Simulation summary

[GGA-PBEsol] polar orthorhombic (Pca21) HfO2 with Te on 3.12% of the cation sites, stress-free, one quasi-random Hf31TeO64 cell (remark: not checked against measurements): VRH bulk modulus = 217 GPa, Hill shear modulus, GH = 111 GPa
[HSE06 hybrid DFT] polar orthorhombic (Pca21) Hf0.5Zr0.5O2 with Ca on 6.25% of the cation sites and Nb on 12.5% of the cation sites, stress-free, one quasi-random Hf13Zr13Nb4Ca2O64 cell (remark: not checked against measurements): VRH bulk modulus = 186 GPa, Hill shear modulus, GH = 100 GPa
[HSE06 hybrid DFT] orthorhombic Pca2_1 ZrO2 with Al and Ga on 3.12% and 3.12% of the cation sites and compensating V_O on 1.56% of the O sites, unstressed, disorder represented by a single Zr30AlGaO63 quasirandom cell (remark: not checked against measurements): VRH bulk modulus = 192 GPa, Hill shear modulus, GH = 86 GPa
[GGA-PBEsol] polar orthorhombic (Pca21) HfO2 with La on 6.25% of the cation sites, Al on 6.25% of the cation sites and compensating vacancies on 3.12% of the O sites, stress-free, one quasi-random Hf28La2Al2O62 cell (remark: not checked against measurements; the polar phase is strongly distorted): VRH bulk modulus = 185 GPa, Hill shear modulus, GH = 78 GPa
[GGA-PBEsol] cation-codoped polar orthorhombic Hf0.5Zr0.5O2 containing Lu (6.25% of cation sites) and Ta (6.25% of cation sites), unstressed, disorder represented by a single Hf14Zr14Lu2Ta2O64 quasirandom cell (remark: not checked against measurements): VRH bulk modulus = 211 GPa, Hill shear modulus, GH = 107 GPa
[r2SCAN+rVV10] HfO2 in the tetragonal P42/nmc phase with 3.12% aluminum and 3.12% vanadium substitution on the cation sublattice, unstressed, disorder represented by a single Hf30AlVO64 quasirandom cell (remark: not checked against measurements; the tetragonal cell is distorted, and is tetragonal only on average): VRH bulk modulus = 210 GPa, Hill shear modulus, GH = 37 GPa
[r2SCAN+rVV10] monoclinic (P21/c) ZrO2 with N on 3.12% of the anion sites and H on 3.12% of the anion sites, stress-free, Zr32O60N2H2 cell (remark: not checked against measurements): VRH bulk modulus = 194 GPa, Hill shear modulus, GH = 93 GPa
[HSE06 hybrid DFT] Yb-doped polar orthorhombic Hf0.5Zr0.5O2 (Pca2₁) with Yb on 6.25% of cation sites and charge-compensating vacancies on 1.56% of O sites, unstressed, disorder represented by a single Hf15Zr15Yb2O63 quasirandom cell (remark: not checked against measurements): VRH bulk modulus = 210 GPa, Hill shear modulus, GH = 105 GPa
[r2SCAN+rVV10] tetragonal (P42/nmc) Hf0.5Zr0.5O2 with La on 3.12% of the cation sites, Sc on 3.12% of the cation sites and compensating vacancies on 1.56% of the O sites, stress-free, one quasi-random Hf15Zr15LaScO63 cell (remark: not checked against measurements; the tetragonal cell is distorted, and is tetragonal only on average): VRH bulk modulus = 184 GPa, Hill shear modulus, GH = 70 GPa
[r2SCAN meta-GGA] Bi-doped polar orthorhombic HfO2 (Pca2₁) with Bi on 6.25% of cation sites and charge-compensating vacancies on 1.56% of O sites, unstressed, disorder represented by a single Hf30Bi2O63 quasirandom cell (remark: not checked against measurements): VRH bulk modulus = 202 GPa, Hill shear modulus, GH = 106 GPa
[r2SCAN+rVV10] polar orthorhombic (Pca21) Hf0.25Zr0.75O2 with uncompensated vacancies on 1.56% of the O sites, stress-free, one quasi-random Zr24Hf8O63 cell (remark: not checked against measurements): VRH bulk modulus = 212 GPa, Hill shear modulus, GH = 111 GPa
[r2SCAN+rVV10] yttrium-doped Hf0.5Zr0.5O2, monoclinic P21/c polymorph, 6.25% cation-site substitution, 1.56% of O sites vacant as compensation, unstressed, disorder represented by a single Hf15Zr15Y2O63 quasirandom cell (remark: not checked against measurements): VRH bulk modulus = 193 GPa, Hill shear modulus, GH = 92 GPa
[r2SCAN+rVV10] P21/c-phase ZrO2 with 6.25% of cation sites Y, 6.25% of cation sites Sc and 3.12% of O sites vacant to compensate charge, unstressed, disorder represented by a single Zr28Y2Sc2O62 quasirandom cell (remark: not checked against measurements): VRH bulk modulus = 191 GPa, Hill shear modulus, GH = 86 GPa
[r2SCAN+rVV10] boron-doped ZrO2, monoclinic P21/c polymorph, 6.25% cation-site substitution, 1.56% of O sites vacant as compensation, unstressed, disorder represented by a single Zr30B2O63 quasirandom cell (remark: not checked against measurements): VRH bulk modulus = 201 GPa, Hill shear modulus, GH = 88 GPa
[GGA-PBEsol] Fe-doped polar orthorhombic HfO2 (Pca2₁) with Fe on 6.25% of cation sites and charge-compensating vacancies on 1.56% of O sites, unstressed, disorder represented by a single Hf30Fe2O63 quasirandom cell (remark: not checked against measurements): VRH bulk modulus = 194 GPa, Hill shear modulus, GH = 100 GPa
[r2SCAN+rVV10] Hf0.5Zr0.5O2 in the tetragonal P42/nmc phase with 12.5% lanthanum and 12.5% tantalum substitution on the cation sublattice, unstressed, disorder represented by a single Hf12Zr12La4Ta4O64 quasirandom cell (remark: not checked against measurements; the tetragonal cell is distorted, and is tetragonal only on average; the atoms moved further after the cell was relaxed, which leaves some stress): VRH bulk modulus = 189 GPa, Hill shear modulus, GH = 67 GPa
[r2SCAN+rVV10] bismuth-doped ZrO2, monoclinic P21/c polymorph, 6.25% cation-site substitution, 1.56% of O sites vacant as compensation, unstressed, disorder represented by a single Zr30Bi2O63 quasirandom cell (remark: not checked against measurements): VRH bulk modulus = 152 GPa, Hill shear modulus, GH = 88 GPa
[r2SCAN+rVV10] t-phase Hf0.5Zr0.5O2 (space group P42/nmc) with 9.38 cation% Ge, unstressed, disorder represented by a single Zr15Hf14Ge3O64 quasirandom cell (remark: not checked against measurements; the tetragonal cell is distorted, and is tetragonal only on average): VRH bulk modulus = 164 GPa, Hill shear modulus, GH = 40 GPa
[DFT-LDA] Sc,F-codoped polar orthorhombic ZrO2 (Pca2₁) with Sc on 3.12% of cation sites and F on 1.56% of anion sites, unstressed, disorder represented by a single Zr31ScO63F quasirandom cell (remark: not checked against measurements): VRH bulk modulus = 223 GPa, Hill shear modulus, GH = 109 GPa
[r2SCAN+rVV10] tetragonal (P42/nmc) Hf0.5Zr0.5O2 with P on 12.5% of the cation sites and compensating vacancies on 3.12% of the cation sites, stress-free, one quasi-random Zr14Hf13P4O64 cell (remark: not checked against measurements; the tetragonal cell is distorted, and is tetragonal only on average): VRH bulk modulus = 170 GPa, Hill shear modulus, GH = 45 GPa
[r2SCAN+rVV10] ZrO2 in the tetragonal P42/nmc structure with Tm replacing 18.8% of the cations, charge-balanced by vacancies on 4.69% of the O sites, unstressed, disorder represented by a single Zr26Tm6O61 quasirandom cell (remark: not checked against measurements; nearer to cubic than to tetragonal): VRH bulk modulus = 184 GPa, Hill shear modulus, GH = 69 GPa
[HSE06 hybrid DFT] Mn-doped polar orthorhombic HfO2 (Pca2₁) with Mn on 9.38% of cation sites and charge-compensating vacancies on 4.69% of O sites, unstressed, disorder represented by a single Hf29Mn3O61 quasirandom cell (remark: not checked against measurements; the polar phase is strongly distorted; uncertain, as one strain is very soft): VRH bulk modulus = 185 GPa, Hill shear modulus, GH = 71 GPa
[r2SCAN meta-GGA] B-doped polar orthorhombic Hf0.5Zr0.5O2 (Pca2₁) with B on 12.5% of cation sites and charge-compensating vacancies on 3.12% of O sites, unstressed, disorder represented by a single Hf14Zr14B4O62 quasirandom cell (remark: not checked against measurements): VRH bulk modulus = 163 GPa, Hill shear modulus, GH = 77 GPa
[r2SCAN+rVV10] Hf0.25Zr0.75O2 in the tetragonal P42/nmc structure with Y replacing 12.5% of the cations, charge-balanced by vacancies on 3.12% of the O sites, unstressed, disorder represented by a single Zr21Hf7Y4O62 quasirandom cell (remark: not checked against measurements; the tetragonal cell is distorted, and is tetragonal only on average): VRH bulk modulus = 190 GPa, Hill shear modulus, GH = 63 GPa
[DFT-LDA] polar orthorhombic (Pca21) HfO2 with Gd on 6.25% of the cation sites and compensating vacancies on 1.56% of the O sites, stress-free, one quasi-random Hf30Gd2O63 cell (remark: not checked against measurements): VRH bulk modulus = 227 GPa, Hill shear modulus, GH = 109 GPa
[DFT-LDA] polar orthorhombic (Pca21) Hf0.5Zr0.5O2 with Al on 6.25% of the cation sites, Gd on 6.25% of the cation sites and compensating vacancies on 3.12% of the O sites, stress-free, one quasi-random Hf14Zr14Al2Gd2O62 cell (remark: not checked against measurements; uncertain, as one strain is very soft): VRH bulk modulus = 196 GPa, Hill shear modulus, GH = 57 GPa
[HSE06 hybrid DFT] polar orthorhombic (Pca21) Hf0.5Zr0.5O2 with Ce on 12.5% of the cation sites, stress-free, one quasi-random Hf14Zr14Ce4O64 cell (remark: not checked against measurements): VRH bulk modulus = 208 GPa, Hill shear modulus, GH = 103 GPa
[r2SCAN+rVV10] monoclinic (P21/c) Hf0.5Zr0.5O2 with Ca on 6.25% of the cation sites and compensating vacancies on 3.12% of the O sites, stress-free, one quasi-random Hf15Zr15Ca2O62 cell (remark: not checked against measurements): VRH bulk modulus = 181 GPa, Hill shear modulus, GH = 91 GPa
[r2SCAN+rVV10] Sc,F-codoped polar orthorhombic HfO2 (Pca2₁) with Sc on 12.5% of cation sites and F on 6.25% of anion sites, unstressed, disorder represented by a single Hf28Sc4O60F4 quasirandom cell (remark: not checked against measurements): VRH bulk modulus = 218 GPa, Hill shear modulus, GH = 114 GPa
[r2SCAN+rVV10] t-phase ZrO2 (space group P42/nmc) with 3.12 cation% Si, unstressed, disorder represented by a single Zr31SiO64 quasirandom cell (remark: not checked against measurements): VRH bulk modulus = 193 GPa, Hill shear modulus, GH = 67 GPa
[HSE06 hybrid DFT] orthorhombic Pca2_1 ZrO2 with Al and Sc on 6.25% and 6.25% of the cation sites and compensating V_O on 3.12% of the O sites, unstressed, disorder represented by a single Zr28Al2Sc2O62 quasirandom cell (remark: not checked against measurements; the polar phase is strongly distorted; a more distorted form of the stress-free polar phase is lower): VRH bulk modulus = 179 GPa, Hill shear modulus, GH = 79 GPa
[r2SCAN+rVV10] polar orthorhombic (Pca21) HfO2 with Dy on 12.5% of the cation sites and compensating vacancies on 3.12% of the O sites, stress-free, one quasi-random Hf28Dy4O62 cell (remark: not checked against measurements): VRH bulk modulus = 212 GPa, Hill shear modulus, GH = 93 GPa